First-principles data

| crystal | space group | system | functional | remark | result |
|---|---|---|---|---|---|
| ordered Cd0.5Zn0.5WO4 | P2 | - | PET-MAD-S 1.6 (machine-learned potential) | - | bulk modulus 134 GPa |
| BN | Fmm2 | -3.6% biaxial strain in the (010) plane, other dimensions held | optB88-vdW | - | energy relative to the unstrained cell 87.63 meV/atom; mean in-plane stress, positive in tension -47.09 GPa |
| BaTiO3 | Amm2 | +2.4% biaxial strain in the (001) plane | rigid-ion Morse (force field) | doubtful | energy relative to the unstrained cell 15.17 meV/atom; mean in-plane stress, positive in tension 7.609 GPa |
| lithium cobaltate (LiCoO2) | P6_3mc | - | DFT-PBEsol | - | calculated band gap 0.99 eV |